DFT results

| formula | space group | case | theory | remark | result |
|---|---|---|---|---|---|
| alpha-copper gallium oxide | - | Mo substituting for Ga (Mo(Ga)), 25% Mo doping | TASK | - | total spin magnetic moment of the cell 3 μ_B; largest local magnetic moment (spin contribution) 2.551 μ_B |
| Nb6IrSn | Pm-3 | Pb substituting for Sn, 1 in 4 | mBEEF | - | DOS within ~0.4 eV of E_F 1.017 states/eV per atom |
| GaSb3Zr2 | P-4m2, No. 115 | neutral Zr-on-Sb antisite defect (Zr(Sb)) (9-fold site), supercell size: 24 atoms, reference: pure elements | hybrid DFT (HSE06) | doubtful: it includes the strain energy of another functional's geometry | ΔE_f 2.64 eV |
| W3MoS6Te2 | P3m1 | neutral S vacancy (site 4 of 6), 36-atom cell | rVV10 | doubtful | total spin magnetic moment of the cell 0.188 μ_B; largest local magnetic moment (spin contribution) 0.040 μ_B |
| Al6Cu7 | R-3m, No. 166 | (10-11) surface plane, 4.1 Å thick layer | SOGGA | - | work function 4.40 eV |
| CoCu3Ni4 | P2/m, No. 10 | neutral Cu-on-Co antisite defect (Cu(Co)), simulation box of 32 atoms | EV93 | - | DOS within ~0.4 eV of E_F 1.154 states/eV per atom; spin polarisation in the vicinity of the Fermi level -48.91 %; total spin magnetic moment of the cell 11.09 μ_B; largest local magnetic moment (spin contribution) 1.787 μ_B |
| Nb2RhS6 | C2/m | - | r2SCAN+SOC | doubtful: it includes the strain energy of another functional's geometry | formation energy per atom -0.98 eV atom⁻¹ |
| Cd3HgS4Se2Zn2 | P1, No. 1 | - | hybrid DFT (HSE06) | - | avg. distance from Zn to its 4 NNs 2.425 angstrom |
| Ca2HfIr3 | P63/mmc | (10-10) surface, 9.8 Å film | vdW-DF-C09 | - | calculated band gap E_g 0.00 eV |
| Co3Ni4V | I4/mmm, No. 139 | - | DFT (PBEsol) | - | elastic modulus C13 182.4 GPa; elastic modulus C33 342.2 GPa; elastic modulus C44 161.5 GPa; largest local magnetic moment (spin contribution) 1.667 μ_B; Poisson's ratio ν_H in the Hill approximation 0.286; longitudinal wave velocity of the polycrystalline aggregate 6.619 km/s |
| LuRhSn | P31m, No. 157 | - | hybrid DFT (HSE06) | - | DOS within ~0.4 eV of E_F 0.429 states/eV per atom |
| Ca4YSe5 | I4/mmm | neutral Ca vacancy (site 2 of 2), 30-atom cell | DFT (r2SCAN) | - | average outward displacement of the defect's nearest neighbors 0.051 angstrom; largest atomic shift in the host crystal 0.138 angstrom |
| Cu2AlBSe4 | I-4 | (100) surface, 8.1 Å film | HISS+SOC | doubtful: it includes the strain energy of another functional's geometry | surface energy 0.87 J/m² |
| SnTe3 | P4/mmm, No. 123 | (110) surface plane, 15.7 Å thick layer | DFT (LDA) | doubtful | work function 4.81 eV |
| Ir2MgSn2 | - | (10-10) slab, roughly 12 angstroms thick, using the ordered phase's crystallographic axes, outermost iridium atoms replaced by platinum | hybrid DFT (HSE06) | - | DOS within ~0.2 eV of E_F 0.335 states/eV per atom |
| La5Mg6Sr | C2/m, No. 12 | neutral Mg-on-La antisite defect (Mg(La)) (site 3 of 3), supercell size: 24 atoms, reference: pure elements | r2SCAN+SOC | doubtful: it includes the strain energy of another functional's geometry | ΔE_f 0.69 eV |
| At2Cl2Cs2Sn | I4/mmm, No. 139 | (100) surface plane, 5.6 Å thick layer | DFT (PBEsol) | - | IP 5.00 eV |
| B4Hf5N4Sn3 | Cm, No. 8 | - | PET-OMat-S (machine-learned potential) | - | volume per atom 14.8 Å3/atom |
| SrMg6Al2 | P4/mmm | - | AM05 | - | DOS within ~0.4 eV of E_F 0.422 states/eV per atom |
| ordered Hf0.75Ti0.25S2 | R-3m, No. 166 | isolated sheet, 1-layer | HSE06+D3 | - | IP 6.83 eV |
| Ag6SnZn6 | C2/m, No. 12 | neutral Ag-site vacancy (V(Ag)) (site 3 of 3), supercell size: 26 atoms, reference: pure elements | hybrid DFT (HSE06) | doubtful: it includes the strain energy of another functional's geometry | ΔE_f 0.71 eV |
| Au2BaGaMg | I-4m2, No. 119 | - | r2SCAN+SOC | - | DOS within ~0.4 eV of E_F 0.499 states/eV per atom |
| ordered In0.2Al0.8P0.2Sb0.8 | I-4, No. 82 | (100) surface plane, 14.4 Å thick layer | HSE12 | - | IP 5.44 eV |
| FeF2 (ferrous fluoride) | Pa-3, No. 205 | Al substituting for Fe (Al(Fe)), site fraction 1/16 | DFT (PBEsol) | - | total spin magnetic moment of the cell 59 μ_B; largest local magnetic moment (spin contribution) 3.531 μ_B |
| MnPd6Ni | P4/mmm | Au substituting for Pd (next to 2 Mn, 2 Ni and 8 Pd), 1 in 24 | DFT (PBEsol) | - | DOS within ~0.4 eV of E_F 1.315 states/eV per atom; spin polarisation in the vicinity of the Fermi level -18.83 %; total spin magnetic moment of the cell 23.55 μ_B; largest local magnetic moment (spin contribution) 3.910 μ_B |
| FeIr4Ru4 | I4/mmm, No. 139 | - | hybrid DFT (HSE06) | - | net spin moment 0.21 μB per atom |
| AgCu4Pt3 | Pmm2, No. 25 | - | EAM (force field) | - | volume per atom 13.2 Å3/atom |
| Au4HfSc | P4/mmm, No. 123 | (110) surface plane, 5.0 Å thick layer | DFT (r2SCAN) | - | work function 4.36 eV |
| Al2As2Sr | P63/mmc, No. 194 | neutral As-site vacancy (V(As)), supercell size: 40 atoms, reference: pure elements | DFT (r2SCAN) | doubtful: it includes the strain energy of another functional's geometry | ΔE_f 3.79 eV |
| CrP2 | C2/m | (100) surface, 17.6 Å film | DFT (PBEsol) | - | surface energy 1.74 J/m² |
| ordered Ga0.4Al0.6P0.2As0.8 | R3m, No. 160 | (11-20) surface plane, 4.0 Å thick layer | SCAN+rVV10 | doubtful: it includes the strain energy of another functional's geometry | surface energy 0.75 J/m² |
| As2Mn7P2 | Amm2, No. 38 | - | BEEF-vdW | - | net spin moment 1.53 μB per atom |